Calculated properties

We ran SG4 on phosphorus on the tellurium site (P$_\text{Te}$) in scandium osmium telluride (Sc$_{6}$OsTe$_{2}$) in P$\bar{6}$2m, no. 189 (1 out of 6) (remark: doubtful: it includes the strain energy of another functional's geometry) and found that its substitution energy is -0.22 eV.
We ran rVV10 on a free-standing 2D crystal of NiSeS in R$\bar{3}$m, no. 166 (2 layers thick) and found that its work function is 5.18 eV.
We ran PET-OMat-S (machine-learned potential) on Mg4La2NdAg4 in Immm and found that its bulk modulus is 48 GPa.
We ran GGA-PBEsol on the (001) surface of AgPbAsS3 in P21/c (7.3 Å film) and found that its electron affinity is 3.86 eV.